Calculated properties

1. In3Se4 [#166], wavelength: 633, thickness: 10: PBEsol, for the best-conducting or the mean polarisation (remark: above a zero of ε1 at 1.09 eV that is too damped to count) Epl of the lowest plasmon mode (best-conducting or average polarization) 14.81 eV
2. potassium tetrachromate [#7]: r2SCAN+U shear modulus of elasticity 8 GPa, Young's modulus 21 GPa
3. In5P3S3 [Pmm2]: the Bethe-Salpeter equation for an X-ray absorption spectrum (on r2SCAN's bands) (remark: at one of S's 2 sites) BSE-calculated cross-section σ at the first peak of the sulfur K-edge NEXAFS spectrum 0.36 Mb
4. Ba4LaO5 (130) [#87]: r2SCAN meta-GGA surface energy γ 0.42 J/m²
5. Cu2ZrSe3 [#12]: r2SCAN+rVV10 LTC in the direction of easiest heat flow at 300 K from the phonon Boltzmann equation at the r2SCAN level 2.23 W m⁻¹ K⁻¹
6. Zn2Si2SbAs3 (001) [#5]: r2SCAN meta-GGA surface energy γ 0.67 J/m²
7. spinel CdRh2O4: HSE06 hybrid DFT theoretical direct gap Eg^dir 2.75 eV, bandgap calculated with spin–orbit coupling (SOC) 2.76 eV
8. magnesium orthovanadate [#166]: r2SCAN meta-GGA shear modulus of elasticity 71 GPa, Young's modulus 179 GPa